| compound | space group | case | measured | theory | result |
|---|---|---|---|---|---|
| ThS2 | P-3m1 | - | ThS2 (Pnma): bulk modulus 195 GPa | r²SCAN+D4 | bulk elastic modulus 27 GPa |
| Ba6AgS5 | P-3m1, No. 164 | (01-12) slab | - | PBEsol | workfunction 2.3 eV |
| AlSiCN | Pmn2_1, No. 31 | - | - | r²SCAN | heat of formation -0.9 eV per atom |
| Cs2(SH)(SeH) | Pm, No. 6 | (011) slab | - | r²SCAN+rVV10 | E_surf 0.2 J/m^2 |
| PtGe3O8 | C2/c | (310) surface | - | r²SCAN | E_surf 1.5 J/m^2 |
| Zn4S3Cl2 | Cmc2_1, No. 36 | (010) slab | - | r²SCAN+rVV10 | E_surf 0.2 J/m^2 |
| AlF4 | I41/amd | - | - | r²SCAN | net spin moment 0.0 μ_B/atom |
| Mo3Sb2O14 | P-1, No. 2 | - | - | r²SCAN | net spin moment 0.0 μ_B/atom |